DFT results

Formula; Space group; System; Method; Remark; Result
monoclinic LiUBO5; P2_1/c; neutral oxygen monovacancy (site 2 of 5), supercell of 32 atoms; r²SCAN; doubtful: the moment doesn't fit the electron count, so bands are partly filled on this k-mesh; "computed widest gap near the Fermi level 1.749 eV; computed gap between filled and empty levels 0.000 eV"
hexagonal ZrTiCSe; P-6m2; neutral native zirconium interstitial, supercell of 32 atoms; r²SCAN; -; largest shift of a host atom 1.909 Å
half-Heusler VCoGe; -; neutral vanadium on the cobalt site, 24 atoms per supercell, pure elements as reference; HSE; doubtful: it includes the strain energy of another functional's geometry; formation energy 2.77 eV
tetragonal Y4InSe2S; I4/mmm; -; MS0; -; formation energy -1.62 eV/atom
monoclinic LaRuPbSi; P2_1/m; -; r²SCAN; -; density of states within about 0.4 eV of the Fermi level 0.419 states/eV per atom
tetragonal FrK2NbO4; I-42m; -; vdW-DF-cx; -; volume 21.9 Å³/atom
tetragonal V4FeS4; I4/m; -; MACE-MPA-0 (machine-learned potential); -; "shear modulus (Hill average) 47.05 GPa; Young's modulus (Hill average) 125.7 GPa; elastic constant C11 190.6 GPa; elastic constant C12 101.4 GPa; elastic constant C13 88.88 GPa; elastic constant C33 208.5 GPa"
monoclinic HCuOF; P2_1/c; silver-on-copper substitution, 1/8 substitution; r²SCAN; -; substitution energy 1.59 eV
tetragonal TiTaCu; P4/nmm; -; HSE; -; density of states within about 0.4 eV of the Fermi level 0.749 states/eV per atom
Y9Al3N2; P-3m1; -; HISS; -; density of states within about 0.4 eV of the Fermi level 0.629 states/eV per atom
orthorhombic MnCoPtNi; Pmmm; copper-on-platinum substitution, 1/8 substitution; GGA-PBEsol; -; "density of states within about 0.4 eV of the Fermi level 1.254 states/eV per atom; spin polarisation near the Fermi level 21.03 %; net spin moment of the cell 35.44 μB; largest spin moment on one atom 2.897 μB"
monoclinic Zr3Nb2N5; C2/m; neutral hydrogen at an interstitial site, supercell of 30 atoms; rev-vdW-DF2; -; density of states within about 0.4 eV of the Fermi level 0.305 states/eV per atom
Hf3RhCu2Al3; P31m; Fe substituting for Rh, 1 in 6; PET-OMat-S (machine-learned potential); -; substitution energy 1.49 eV
cubic CrFeSi; F-43m; bismuth-on-silicon substitution, 1/16 substitution; r²SCAN+rVV10; doubtful: the moment doesn't fit the electron count, so bands are partly filled on this k-mesh; "net spin moment of the cell 0.778 μB; largest spin moment on one atom 0.391 μB"
rhombohedral IrNiGe2Si2; R-3m; aluminum-on-germanium substitution, 1/8 substitution; DFT-LDA; doubtful: it includes the strain energy of another functional's geometry; substitution energy -0.80 eV
(110)-oriented half-Heusler ZrIrAs surface; -; slab thickness = 8.6 Å; r²SCAN; -; "mean distance to the nearest neighbour 2.562 Å; distance between the film's outermost nuclei 6.573 Å; shortest distance between two atoms 2.481 Å"
tetragonal LaYAl2; P4/mmm; -; DFT-LDA; doubtful: it includes the strain energy of another functional's geometry; formation energy -0.39 eV/atom
monoclinic NaY2AgSe4; P2/m; neutral silver on the selenium site (next to 1 Ag, 2 Na and 3 Y), supercell of 32 atoms; r²SCAN; -; "mean outward shift of the defect site's first shell of neighbours 0.091 Å; largest shift of a host atom 0.153 Å"
beta-SrCN2; R-3m; (10-10) surface, 6.8 Å film; HSE; -; surface energy 0.87 J/m2
K2Y4Cu4Se9; C2/m; neutral Cu vacancy (5-fold site), 38-atom cell, from the pure elements; r²SCAN; -; formation energy 0.38 eV
orthorhombic Ca2IrO4; Cmmm; neutral oxygen monovacancy (5-fold site), 28 atoms per supercell, pure elements as reference; DFT-LDA; doubtful: it includes the strain energy of another functional's geometry; formation energy 5.03 eV
tetragonal Sr2Cu4AlGe3; P-4m2; -; r²SCAN+SOC; -; density of states within about 0.4 eV of the Fermi level 0.399 states/eV per atom
tetragonal HfSnO4; I-4m2; neutral tin monovacancy, supercell of 30 atoms; DD-r²SCANH; doubtful; computed widest gap near the Fermi level 3.732 eV
IrRhZnGa; F-43m; (110) surface, 6.3 Å film; rev-vdW-DF2; doubtful: it includes the strain energy of another functional's geometry; surface energy 1.94 J/m2